Simulation summary

Calculations on BiVS4 [P2/m] (+3% (100) biaxial strain, out-of-plane dimension fixed) with PBE+D3(BJ) yield a total magnetic moment per atom of 0.0 μB/atom.

Calculations on SbVF8 [C2/m] with PBE+D3(BJ) yield a total magnetic moment per atom of 0.1 μB/atom.

Calculations on Co4N [Pm-3m] with DFT-PBEsol yield a total magnetic moment per atom of 1.2 μB/atom.

With DFT-PBE, we obtain for Mo3IrO8 [R-3] ((0001) in-plane biaxial strain of -2.4%) a total magnetic moment per atom of 0.4 μB/atom.

Calculations on a two-dimensional (2D) nanosheet of VSnS2Se2 with DFT (LDA) (remark: doubtful) yield a total magnetic moment per atom of 0.0 μB/atom.

Calculations on InVP2Cl2 [Pm] with rev-vdW-DF2 yield a total magnetic moment per atom of 0.3 μB/atom.

With DFT-PBE, we obtain for CoNiCu2 [Pmm2] (-1% uniaxial strain along [100]) a total magnetic moment per atom of 0.5 μB/atom.

As measured, MnRh2Ge (Fm-3m) has a saturation moment per atom of 1.07 μB (L21, spontaneous magnetisation at 4.2 or 5 K). Calculations on Heusler MnRh2Ge [Fm-3m] with DFT-PBE yield a total magnetic moment per atom of 1.2 μB/atom.